Q: What does r2SCAN give for an O atom (of a hydroxyl; neighbours Ga at 1.87 Å (which has 5 O), In at 2.09 Å (6 O); H at 0.995 Å; 1.0 Å from the defect) at an O vacancy holding two H (charge +2; as one H on metal and a hydroxyl; the missing O was bonded to 2 In, 1 Ga and 1 Zn; nearest metals In at 2.0 Å, Zn at 2.1 Å, Ga at 2.3 Å, In at 2.8 Å and Zn at 3.2 Å) in amorphous InGaZnO4 (remark: such values missed their lab check; a learned potential made the glass)?
A: The ¹⁷O quadrupolar coupling constant C_Q is 5.99 MHz and the asymmetry η$_Q$ of the quadrupole coupling tensor is 0.63.